DFT results

Within an independent-particle absorption spectrum (r2SCAN+rVV10, shifted to HSE06's gap), InS in P$\bar{3}$m1, trigonal is found to have a calculated height of the onset of absorption above the band gap of 0.08 eV, a birefringence at 589 nm of 0.219 and a refractive index at 589 nm of 2.78.

Within an independent-particle absorption spectrum (r2SCAN, shifted to HSE06's gap), CuSbTeSe in Cmc2$_1$, orthorhombic is found to have a calculated height of the onset of absorption above the band gap of 0.07 eV, a birefringence at 589 nm of 0.127 and a refractive index at 589 nm of 4.12.

Within an independent-particle absorption spectrum (r2SCAN, shifted to HSE06's gap), Cs$_2$RbHf$_3$Ge$_3$SbO$_{16}$ in Cm, monoclinic (gap: HSE06, wavelength: 589, thickness: 500) is found to have a calculated height of the onset of absorption above the band gap of 0.07 eV, a refractive index at 589 nm of 1.64 and a birefringence at 589 nm of 0.009.

KInBr2 in Cmcm was studied in an independent-particle absorption spectrum (r2SCAN, shifted to HSE06's gap), where its calculated height of the onset of absorption above the band gap equals 0.14 eV, its birefringence at 589 nm equals 0.800 and its refractive index at 589 nm equals 2.58.

Zn$_4$Sn$_2$SeS$_3$Cl$_8$ in P2/c, monoclinic (gap: HSE06, wavelength: 589, thickness: 500) was studied in an independent-particle absorption spectrum (r2SCAN, shifted to HSE06's gap), where its calculated height of the onset of absorption above the band gap equals 0.40 eV, its refractive index at 589 nm equals 2.04 and its birefringence at 589 nm equals 0.023.

Within an independent-particle absorption spectrum (r2SCAN, shifted to HSE06's gap), Li12B2P3O4(PO4)3 in P21 is found to have a calculated height of the onset of absorption above the band gap of 0.66 eV, a birefringence at 589 nm of 0.371 and a refractive index at 589 nm of 1.96.

Within an independent-particle absorption spectrum (r2SCAN, shifted to HSE06's gap), Hg$_2$NbSbO$_6$ in C2, monoclinic is found to have a calculated height of the onset of absorption above the band gap of 0.16 eV, a birefringence at 589 nm of 0.392 and a refractive index at 589 nm of 2.15.

Within an independent-particle absorption spectrum (r2SCAN+rVV10, shifted to HSE06's gap), In$_8$TeS$_7$ in R3m, rhombohedral is found to have a calculated height of the onset of absorption above the band gap of 0.11 eV, a birefringence at 589 nm of 0.240 and a refractive index at 589 nm of 2.86.

Within an independent-particle absorption spectrum (r2SCAN+rVV10, shifted to G0W0's gap), Pt5Hf4SnS20 in C2/m (gap: G0W0, wavelength: 1310, thickness: 500) is found to have a calculated height of the onset of absorption above the band gap of 0.27 eV, a refractive index at 1310 nm of 3.06 and a birefringence at 1310 nm of 0.531.

BaMg$_2$P$_2$ in P$\bar{3}$m1, trigonal was studied in an independent-particle absorption spectrum (r2SCAN, shifted to G0W0's gap), where its calculated height of the onset of absorption above the band gap equals 0.68 eV, its birefringence at 589 nm equals 0.061 and its refractive index at 589 nm equals 2.85.

Within an independent-particle absorption spectrum (r2SCAN+rVV10, shifted to HSE06's gap), K$_2$Te$_3$ in Pnma, orthorhombic is found to have a calculated height of the onset of absorption above the band gap of 0.54 eV, a birefringence at 589 nm of 3.724 and a refractive index at 589 nm of 4.20.

Within an independent-particle absorption spectrum (r2SCAN, shifted to HSE06's gap), Cu$_2$CdGeO$_4$ in P2/m, monoclinic is found to have a calculated height of the onset of absorption above the band gap of 1.05 eV, a birefringence at 589 nm of 0.265 and a refractive index at 589 nm of 2.28.

Within an independent-particle absorption spectrum (r2SCAN, shifted to G0W0's gap), Pt$_2$GaSbS$_2$ in P2$_1$, monoclinic (gap: G0W0, wavelength: 248, thickness: 500) is found to have a calculated height of the onset of absorption above the band gap of 0.56 eV, a refractive index at 248 nm of 2.42 and a birefringence at 248 nm of 0.355.

CuAu-I-type Ga$_2$SbAs was studied in an independent-particle absorption spectrum (r2SCAN, shifted to HSE06's gap), where its calculated height of the onset of absorption above the band gap equals 0.11 eV, its birefringence at 589 nm equals 0.063 and its refractive index at 589 nm equals 4.19.

Within an independent-particle absorption spectrum (r2SCAN+rVV10, shifted to HSE06's gap), Cs2TlAs3P4 in Cc (gap: HSE06, wavelength: 589, thickness: 500) is found to have a calculated height of the onset of absorption above the band gap of 0.16 eV, a refractive index at 589 nm of 3.09 and a birefringence at 589 nm of 0.422.

Na$_2$BaS$_4$ in I4/mcm, tetragonal was studied in an independent-particle absorption spectrum (r2SCAN+rVV10, shifted to HSE06's gap), where its calculated height of the onset of absorption above the band gap equals 0.53 eV, its birefringence at 589 nm equals 0.219 and its refractive index at 589 nm equals 2.13.